Calculated properties

DFT-r2SCAN predicts that vanadium (V, which isn't a vacancy) on Si's site next to interstitial C in 4H-SiC [P63mc] (4H polytype, charge +3, on the Si site with 4 C at 1.88 to 1.89 Å) (remark: such values missed their lab check; the frozen core may make Si's shifts 10 to 20% too large) has an initial-state ΔBE(Si 2p) vs. defect-free crystal (single atom at r = 2.9 Å from defect center) of 2.07 eV, an initial-state chemical shift of the Si 2p binding energy with respect to the defect-free host, averaged over 2 atoms located 3.0 Å from the center of the defect of 1.35 eV, an initial-state chemical shift of the Si 2p binding energy with respect to the defect-free host, averaged over 2 atoms located 3.2 Å from the center of the defect of 1.46 eV and an initial-state chemical shift of the Si 2p binding energy with respect to the defect-free host, averaged over 2 atoms located 3.3 Å from the center of the defect of 1.15 eV.